Simulation summary

With HSE06 hybrid DFT, we obtain for an H-occupied O vacancy in amorphous In-Mg oxide with In:Mg = 5:1 (site-averaged, Fermi level at the conduction band minimum (n-type limit), ½O2 and ½H2 references) (remark: a learned potential made the glass; not checked against measurements; only 6 of 12 sites gave a value; some of its traps are shallow in r2SCAN, and may ionise in a larger cell) an E_f (q = -1) of 4.78 eV.

Calculations on CFO* on Rh(100) with RPBE//rev-vdW-DF2 (remark: the same calculation in rev-vdW-DF2 missed its lab check) yield a formation energy relative to H2O(g), CH4(g), HF(g) and H2(g) of 2.13 eV.

Calculations on CH2CH2I on Ir(111) at an initial Cp coverage of 1.9 nm⁻² (slab area 1.61 × 10⁻¹⁴ cm² per cell) with RPBE//rev-vdW-DF2 (remark: the same calculation in rev-vdW-DF2 missed its lab check on clean surfaces; the layer has a lower arrangement that the search missed) yield a formation energy referenced to gas-phase CH4, HI and H2 of 2.29 eV.

Calculations on O interstitial near the amorphous La2O3/amorphous SiO2 interface (2.0 Å into the amorphous SiO2 from interface 1, bonded to 1 La + 1 O + 1 Si at charge 0, bonded to 2 Si at charge -2, Fermi level at the VBM of amorphous La2O3, against O2 molecules) with HISS (remark: one site in one model; not converged with the cell's size; not checked against measurements) yield an E_f (q = 0) of 1.30 eV.